Crystal	Functional	Result
insertion of AlH into the H3Si–NH2 bond	CCSD(T) at the basis limit	binding energy of the complex 36.23 kJ/mol; insertion barrier 28.93 kJ/mol; reaction energy -169.51 kJ/mol
Ru (10-13) GB with S segregated to interstitial site 1 and C to interstitial site 3	PET-MAD (a learned potential)	segregation energy per defect -0.615 eV; excess volume 0.830 Å
Σ13(510) Mo grain boundary with C at interstitial site 1 and substitutional S at the tight site	LDA (SIESTA, unrelaxed, basis: double-ζ polarised)	specific resistance 0.9904 fΩ m²
oxygen diffusion along O–Si⁴⁺–O around site 21 in model B of the Si(001)/SiO2 interface (Si–O–Si bond angles of 150° and 141°) at an applied strain of -1.5%	PET-MAD (a learned potential)	energy change in the hop 0.00928 eV; migration barrier 0.285 eV
Si0.5Ge0.5/amorphous Ti0.33(Si,Ge)0.67 interface (sample 2) with As in place of Si at site 1 of layer 1 (neighboring atoms: 2 Ge and 2 Si)	a tunnelling model on HSE06+SOC	log10 of the contact resistivity in Ω cm² -8.85
Ru Σ7(0001) twist grain boundary with O at interstitial site 1 and S substituted at the loose site	PET-MAD (a learned potential)	segregation energy per defect -1.31 eV; boundary energy 0.149 J/m²; excess volume 0.478 Å
indium atom replacing silicon at film site 10, with 4 titanium and 3 silicon neighbours, in wide sample 10 of an amorphous Ti0.50Si0.50 contact to silicon	HSE06+SOC	segregation energy from the bulk -1.71 eV; shift of the electron barrier -0.0214 eV
P jump between two O neighbors of Si⁴⁺ in amorphous SiO2 (structure A, around site 128, Si-O-Si = 156° and 150°)	r2SCAN (CP2K, on a learned potential's structure)	formation energy relative to the atom in crystalline Si 3.41 eV; energy change in the hop 0.404 eV
sample 9 of the Si0.5Ge0.5/amorphous Ti0.50(Si,Ge)0.50 junction with Si replaced by P at site 1 of plane 1 (neighbour shell of 1 Ti, 2 Ge and 2 Si)	r2SCAN (our DFT code, on VASP's structure)	segregation energy from the bulk -0.632 eV; shift of the electron barrier -0.00635 eV
S for Ge in the film (site 15, with 5 Ti and 1 Ge as neighbours) at a contact of amorphous Ti0.50(Si,Ge)0.50 on Si0.5Ge0.5, wide sample 7	a tunnelling model on HSE06+SOC	log10 of the contact resistivity in Ω cm² -8.46
Pb hopping along Si⁰-Sn(for Si²⁺)-O at a rough Si(001)/SiO2 interface (entry 7: Si-Si 2.40 Å, Si-O-Si 132°)	PET-MAD (a learned potential)	formation energy relative to the atom in crystalline Si 0.913 eV; energy change in the hop -1.54 eV
oxygen chemisorbed on a one-atom-thick aluminum overlayer on the (0001) face of cadmium	BEEF-vdW (VASP, free layers: 2, k points: 12, layers: 4)	O adsorption energy at 1/4 ML -4.15 eV; upright O vibration at 1/4 ML 311 cm⁻¹